## TaNO in C2/m
PBEsol results
remark: doubtful: it includes the strain energy of another functional's geometry
energy of formation: -2.0 eV per atom

## ZnSnN2 in R3m, (11-20) surface, 6.8 Å film
MACE-MPA-0 (machine-learned potential) results
surface energy: 1.1 J/m²

## Si (silicon) in R3̄m, point defect Ga(Si), under -2.4% of biaxial strain in the (111) plane, 1 in 32
PBEsol results
lattice constant a: 3.751 Å
lattice constant c: 9.555 Å
mean distance from the doped site to its 4 nearest neighbours: 2.351 Å
change in volume per atom: 0.307 %

## SnSiGe in Cm, (010) surface, 8.4 Å film, hydrogen-capped
PBE results
distance between the film's outermost nuclei other than H: 6.421 Å
shortest distance between two atoms other than H: 2.405 Å